Simulation summary

r2SCAN gives an O atom (bonded to 1 Ga and 2 Zn; 3.87 Å from the defect) at an O vacancy holding one H (charge -1; as H on metal; the missing O was bonded to 2 Ga and 1 Zn; nearest metals Ga at 1.4 Å, Ga at 2.0 Å, Zn at 2.0 Å, Ga at 3.3 Å and Ga at 3.5 Å) in amorphous gallium-zinc oxide (1:1 Ga:Zn) (remark: such values missed their lab check; a learned potential made the glass; metals trap two of the electrons; includes a lasting rearrangement of the glass) a nuclear quadrupole coupling constant C_Q of ¹⁷O of 4.65 MHz and an electric-field-gradient (EFG) asymmetry η of 0.40. r2SCAN on HSE06 geometries gives a fluorine atom occupying an oxygen lattice site paired with an aluminum atom occupying a germanium lattice site in quartz-type germanium dioxide (charge +1, spin 1/2, about C1 symmetry) (remark: HSE06, which gave the structure, may spread the hole too far) a total net spin on aluminum atoms of -0.01 electrons, a total net spin on fluorine atoms of 0.00 electrons, a total net spin on germanium atoms of -0.02 electrons and a total net spin on oxygen atoms of 1.03 electrons.